monoclinic ordered WSe$_{0.5}$Te$_{1.5}$ (C2/m, no. 12) by rev-vdW-DF2 → m$_{e}$* 0.47 m0